reaction Pt(CH2CHCH2)2* → Pt(CH2CHCH2)* + CH2CHCH2* on Si-terminated PtSi(011) (axes b < a < c) precovered with 15.8 Si per nm², 1.58 nm² surface supercell / rev-vdW-DF2 (remark: the barrier may be far too high, as the path may not begin at the reactant's lowest pose; the surface itself rearranges; the search may have missed a lower arrangement of the layer) / d(Pt–C) at the transition state for the bond being cleaved 2.46 angstrom / magnitude of the imaginary frequency at the transition state in the rigid-slab approximation 20 cm-1 / Bader charge on the adsorbate in the transition state (net) -1.97 e / ZPE correction to E_a,fwd -0.01 eV